We ran ωB97M-V//r²SCAN+rVV10 on AlMe3 adsorbed on bare β-Si3N4(10-10) (coverage 0.76 per nm², reacted: split into AlCH3 (on N) and 2 × CH3 (on Si), 2 Al-C bonds opened) (remark: not checked against measurements) and found that its reactive adsorption energy (against half a free Al2Me6 molecule) is -7.93 eV.